Relaxed structures from a DFT study of N on O's site in a stack of amorphous HfO2 and amorphous SiO2 between TiN(001) electrodes with 1.7 more O per nm²

They can include metastable forms and reference structures, such as a clean host or a free molecule. Learned potentials proposed many of the starting structures, and made any amorphous part.

A periodic cell (Hf35N66O121Si24Ti65), relaxed in HSE06:
311
Lattice="10.79 0 0 0 10.79 0 -0.2897 2.055 31.5144" pbc="T T T"
N 1.472 3.609 0.038
N 6.423 0.316 0.077
N 10.599 1.173 0.051
N 3.965 1.975 0.069
N 8.097 2.782 0.146
N 5.581 4.458 0.062
N 9.741 5.312 0.127
N 7.233 6.888 0.14
N 0.605 7.758 0.062
N 4.714 8.575 0.112
N 8.904 9.439 0.071
N 2.298 10.267 0.09
Ti 4.363 10.648 0.131
Ti 5.993 2.335 0.216
Ti 3.514 4.065 0.188
Ti 1.076 5.742 0.193
Ti 5.108 6.531 0.193
Ti 2.681 8.157 0.192
N 8.51 0.722 2.128
Ti 10.601 1.122 2.105
N 1.854 1.552 2.1
Ti 3.895 1.95 2.145
Ti 8.168 2.781 2.136
N 10.168 3.213 2.103
N 7.675 4.846 2.128
N 1.014 5.697 2.139
Ti 3.106 6.097 2.121
Ti 7.282 6.941 2.137
N 9.33 7.366 2.116
N 2.669 8.196 2.135
N 6.849 9.022 2.099
N 0.186 9.856 2.082
N 4.363 10.677 2.137
Ti 6.457 0.317 2.18
N 6.021 2.375 2.158
Ti 1.402 3.539 2.182
N 3.518 4.032 2.151
Ti 5.666 4.465 2.206
Ti 9.672 5.292 2.161
N 5.185 6.529 2.154
Ti 0.552 7.817 2.193
Ti 4.813 8.611 2.199
Ti 8.896 9.428 2.164
Ti 2.244 10.337 2.159
N 6.439 0.288 4.25
N 10.579 1.144 4.241
Ti 6.008 2.334 4.208
N 8.093 2.797 4.249
N 1.442 3.626 4.237
Ti 3.507 4.064 4.227
N 9.742 5.276 4.234
Ti 1.069 5.737 4.213
Ti 5.13 6.546 4.221
N 0.602 7.786 4.229
Ti 6.878 9.052 4.227
N 8.926 9.437 4.238
Ti 0.17 9.834 4.229
N 2.272 10.272 4.237
Ti 4.395 10.695 4.236
Ti 8.463 0.755 4.345
Ti 1.889 1.556 4.301
N 3.922 1.969 4.263
Ti 10.159 3.23 4.304
N 5.587 4.455 4.254
Ti 7.656 4.827 4.308
N 3.109 6.123 4.274
N 7.261 6.939 4.251
Ti 9.361 7.319 4.315
Ti 2.657 8.164 4.251
N 4.77 8.608 4.251
N 6.012 2.371 6.341
Ti 1.397 3.603 6.309
N 3.508 4.056 6.322
Ti 5.617 4.494 6.296
Ti 9.715 5.301 6.302
N 5.183 6.534 6.323
Ti 0.634 7.82 6.278
Ti 4.803 8.577 6.294
Ti 8.918 9.403 6.317
Ti 2.258 10.321 6.303
Ti 6.455 11.066 6.318
N 8.514 0.709 6.37
Ti 10.605 1.106 6.363
N 1.852 1.57 6.36
Ti 3.901 2.018 6.418
Ti 8.084 2.802 6.392
N 10.143 3.21 6.403
N 7.671 4.866 6.378
N 1.026 5.72 6.36
Ti 3.167 6.1 6.437
Ti 7.21 6.933 6.394
N 9.335 7.355 6.396
N 2.706 8.203 6.353
N 6.862 9.022 6.404
N 0.203 9.848 6.393
N 4.359 10.686 6.35
Ti 4.426 10.619 8.318
Ti 8.449 0.695 8.397
Ti 1.845 1.553 8.38
Ti 5.971 2.338 8.408
Ti 10.183 3.312 8.418
N 1.403 3.678 8.428
Ti 3.49 4.093 8.375
N 5.565 4.465 8.35
Ti 7.629 4.772 8.418
N 9.751 5.267 8.406
Ti 1.003 5.773 8.43
Ti 5.17 6.571 8.397
Ti 9.421 7.326 8.446
N 0.631 7.805 8.416
Ti 2.668 8.259 8.422
N 4.811 8.634 8.376
N 8.97 9.425 8.393
N 2.314 10.293 8.389
N 6.416 11.071 8.447
N 10.608 1.107 8.544
N 3.905 1.961 8.506
N 7.268 6.926 8.521
Ti 0.201 9.774 8.475
N 8.075 2.775 8.584
N 3.111 6.161 8.56
Ti 6.886 9.102 8.572
O 8.57 0.698 10.429
O 5.905 2.447 10.402
O 2.854 8.211 10.443
O 1.727 1.96 10.548
O 7.609 4.774 10.453
O 5.222 6.542 10.495
O 9.271 7.152 10.496
O 7.181 8.922 10.52
O 0.555 9.924 10.497
Hf 3.867 2.144 10.641
O 10.112 3.045 10.616
O 3.191 4.106 10.556
O 1.065 5.921 10.556
Hf 3.279 6.242 10.738
Hf 7.222 6.776 10.721
Hf 7.826 2.778 10.886
Hf 10.687 1.006 10.972
O 3.92 10.871 11.199
Hf 1.037 4 11.34
Hf 2.243 9.729 11.684
Hf 10.491 7.076 12.034
Hf 7.946 10.17 11.989
O 6.888 1.124 12.496
O 10.399 5.108 12.518
O 9.483 0.979 12.629
O 4.217 2.241 12.622
O 2.651 5.552 12.643
O 1.424 8.085 12.627
O 1.234 11.246 12.608
O 9.414 8.851 12.664
O 8.061 3.457 12.834
O 7.244 6.611 12.822
O 6.16 9.479 12.849
O 5.162 4.585 13.07
Hf 4.954 11.163 13.084
N 1.357 3.346 13.29
O 4.295 7.503 13.562
Hf 3.46 3.798 13.744
Hf 6.872 4.757 13.862
O 3.374 10.038 13.862
Hf 8.25 1.749 14.035
Hf 2.479 7.042 14.029
Hf 6.146 7.86 14.08
O 10.264 6.94 14.186
Hf 1.192 1.582 14.306
O 8.134 10.378 14.388
Hf 10.609 4.728 14.484
Hf 9.739 8.936 14.69
O 3.166 1.986 14.803
O 10.066 2.669 14.774
O 5.634 11.496 14.96
O 1.593 5.538 15.121
O -0.098 10.73 15.143
O 6.693 3.116 15.157
O 6.091 6.133 15.22
O 1.621 8.473 15.384
O 8.491 4.958 15.525
O 7.948 8.148 15.483
O 4.123 4.114 15.701
O 5.418 9.003 15.677
Hf 3.453 9.419 15.802
O 8.201 1.45 16.09
Hf 4.675 2.052 16.227
O 3.393 7.064 16.179
Hf 6.964 10.321 16.18
O 1.185 1.94 16.437
Hf 4.89 5.696 16.744
O 10.15 8.084 16.728
Hf 10.137 11.85 16.743
O 10.511 5.552 16.802
Hf 1.242 6.934 16.818
O 3.335 11.117 16.783
Hf 7.85 3.345 16.93
Hf 8.555 6.636 16.852
O 6.043 11.682 17.425
O 8.789 10.379 17.531
O 9.751 2.869 17.569
O 5.981 3.975 17.555
O 6.609 6.733 17.685
O 6.652 9.345 18.071
Hf 2.111 1.513 18.161
O 3.929 2.523 18.177
O 0.482 10.929 18.227
O 8.525 4.933 18.287
O 1.303 8.35 18.341
Hf -0.091 4.337 18.532
O 1.548 5.673 18.502
O 4.27 6.26 18.599
O 3.948 9 18.61
Hf 10.138 9.174 18.568
O 7.463 2.203 18.922
O 8.993 7.425 18.983
Hf 5.569 7.916 19.017
O 1.261 3.036 19.08
Hf 7.106 10.944 19.179
Hf 5.666 3.028 19.28
Hf 2.407 9.095 19.821
Hf 2.838 5.678 20.02
O 2.716 11.25 19.967
Hf 8.248 5.897 20.106
O 8.927 10.325 20.106
O 5.367 11.92 20.095
O 4.461 4.462 20.539
O 10.019 4.747 20.511
O 0.325 9.219 20.504
O 6.908 4.241 20.567
O 6.16 6.603 20.575
O 6.341 9.345 20.574
O 2.989 7.482 20.73
Si 3.986 11.608 20.909
Si 5.754 5.172 21.255
Si 9.952 10.011 21.335
O 1.609 5.057 21.462
O 4.198 10.184 21.662
O 3.828 2.068 21.927
Si 0.183 4.5 21.895
O 8.307 6.273 22.022
Si 5.76 9.759 22.021
O 10.586 11.3 22.013
O 0.276 2.954 22.332
O 9.245 9.087 22.447
O 6.557 11.076 22.551
O 5.632 5.101 22.843
Si 0.437 1.545 23.061
O 10.291 5.2 23.181
O 5.679 8.687 23.22
O 1.987 11.94 23.334
Si 3.407 1.876 23.516
O 6.561 2.752 23.503
Si 8.86 5.9 23.479
O 0.645 8.425 23.694
Si 9.824 8.611 23.892
Si 6.243 11.999 23.866
Si 6.371 4.272 24.047
O 3.21 9.147 24.025
O 4.64 11.825 24.156
O 7.814 4.95 24.281
O 9.103 7.248 24.332
O 3.233 3.18 24.45
Si 4.651 8.536 24.462
O 10.524 12.163 24.502
O 4.377 6.983 24.81
Si 1.796 8.857 24.753
O 9.599 9.752 24.999
O 7.122 11.494 25.084
O 5.426 4.238 25.361
O 1.313 10.203 25.485
Si -0.157 10.89 25.524
Si 3.882 3.902 25.771
O 2.018 7.65 25.811
O 5.164 9.184 25.857
O 3.013 5.225 26.083
Si 3.353 6.775 26.071
Si 7.214 11.602 26.707
O 7.923 2.228 27.008
O 10.333 11.337 27.01
O 3.793 3.114 27.163
O 7.932 10.241 27.206
O 5.688 11.736 27.236
O 4.078 7.361 27.404
Si 4.977 8.724 27.427
O 8.285 4.834 27.648
O 8.75 7.524 27.671
O 1.748 12.447 27.689
O 10.23 3.013 27.869
Si 8.634 3.284 28.022
O 6.384 8.476 28.134
Si 7.965 8.903 28.147
Si 0.175 12.375 28.084
O 4.229 9.887 28.294
Si 2.885 2.554 28.397
Si 8.602 6.149 28.581
Si 5.048 11.27 28.644
O 3.978 12.392 29.229
O 2.158 3.529 29.435
O 8.141 2.944 29.518
O 9.855 5.678 29.512
O 8.699 9.305 29.527
O 7.397 6.533 29.602
O 6.26 11.054 29.643
O -0.029 11.836 29.566
Ti 8.183 2.805 31.326
Ti 1.709 3.606 31.294
Ti 9.953 5.31 31.324
Ti 9.016 9.366 31.318
Ti 7.31 6.861 31.393
Ti -0.123 11.868 31.398
N 2.814 8.171 31.479
Ti 6.566 11.137 31.483
